DFT results

zinc tetracyanoborate (ZnB2C8N8) [P-3m1] / r²SCAN+rVV10 / ΔE_f 0.21 eV per atom
KUBr6 [Cc] / r²SCAN+rVV10 / volume 37.3 Å³/atom
Ba4RhO6 [R-3c], (10-11) surface, ending in O over 2 Ba, from the bulk band edges / HSE06 / IP 3.01 eV
titanium trichloride (TiCl3) [C2/c], (0 0 1) surface plane, top layer 3 Cl, then 2 Ti, pattern: 1 of 2 that end so / r²SCAN+U+rVV10 / on-site magnetic moment μ of the outermost Ti atoms 0.82 Bohr magnetons
CdGe0.625Si0.375P2 [I-42d], random alloy / r2SCAN / ΔE_f -0.21 eV per atom
TiCr2 [Fd-3m], (1 0 0) surface plane, top layer a half-occupied layer of Cr, then Ti / r2SCAN / electron work function 4.00 eV
AgGaSiS4 [I-4], V_S, in the growth that favours it most / r²SCAN with HSE06 band edges / formation energy E_f of the defect with charge +2 for a Fermi level at the top of the valence band -0.17 eV / formation energy E_f of the defect with charge 0 for a Fermi level at the top of the valence band 1.58 eV / formation energy E_f of the defect with charge -1 for a Fermi level at the top of the valence band 3.78 eV / formation energy E_f of the defect with charge -2 for a Fermi level at the top of the valence band 6.63 eV
YSbSe3 [P21/m], small electron polaron / r²SCAN+rVV10 (remark: no self-trapped carrier was found) / stabilisation energy of the self-trapped state 0.00 eV